Simulation summary

Crystal & System & Functional & Remark & Result \\
\hline
amorphous SiO$_2$ with a surface OH density of 4.1 nm⁻² & etch step (*O)2SiCl2 + HCl(g) + H2O(g) → (*O)SiCl3 + *OH + H2O(g) (HCl breaking the Si-O back bond, with H2O as the proton's relay; once the site has reacted with 1 HCl), site: Si, initial bonds: O 1.60 Å, O 1.61 Å, Cl 2.02 Å, Cl 2.04 Å, bond broken: 1.61 Å, cell area: 1.45 nm² & transition-state theory on HSE06-D3(BJ)//r2SCAN+rVV10 with a ωB97M-V cluster correction & r2SCAN+rVV10 missed its lab check on barriers; one patch of a glass that a learned potential made; one site of one small amorphous model; the products lie above the transition state; the surface is metastable, as it has a lower form & log10 of the rate constant of crossing the barrier in s⁻¹ (from the adsorbed state, 25 °C) -5.9; log10 of the rate constant of crossing the barrier in s⁻¹ (from the adsorbed state, 250 °C) 1.6; log10 of the rate constant of crossing the barrier in s⁻¹ (from the adsorbed state, 600 °C) 5.6 \\
Si(001)-(2×1):Cl & reaction GeCl2(g) + Cl* → GeCl3* (insertion in a surface bond) at a surface Ge atom next to Si, simulation box cross-sectional area: 2.36 nm2 & transition-state theory on HSE06-D3(BJ)//r2SCAN+rVV10 & not checked against measurements & log10 of the rate constant of crossing the barrier in s⁻¹ (from the adsorbed state, 800 °C) 8.4; log10 of the rate constant of crossing the barrier in s⁻¹ (from the adsorbed state, 1000 °C) 8.9 \\
otherwise H-terminated Si(001)-(2×1) & reaction Si3H8(g) → Si2H5* + SiH3* (dissociative adsorption) at the two atoms of one dimer (bare Si and bare Si), slab model with a 2.36 nm² lateral cell & transition-state theory on r2SCAN+rVV10 & this method missed its lab check on barriers; a lower path may exist & log10 of the rate constant of crossing the barrier in s⁻¹ (from the adsorbed state, 800 °C) 10.4; log10 of the rate constant of crossing the barrier in s⁻¹ (from the adsorbed state, 1000 °C) 10.8 \\
β-Si3N4(0001) with 6.0 NH2 and 6.0 NH per nm² & reaction N-AlEt2* + NH3 → N-AlEt(NH2)* + C2H6 (co-reactant's ligand exchange; following N-H* + AlEt3 → N-AlEt2* + C2H6; the grafted Al is bonded to one N and two NH2 of the surface), 1.50 nm² cell & transition-state theory on HSE06-D3(BJ)//r2SCAN+rVV10 & r2SCAN+rVV10 missed its lab check on barriers; a higher saddle may lie on the way; a lower path may exist & log10 of the rate constant of crossing the barrier in s⁻¹ (from the adsorbed state, 300 °C) -2.6; log10 of the rate constant of crossing the barrier in s⁻¹ (from the adsorbed state, 400 °C) -0.5 \\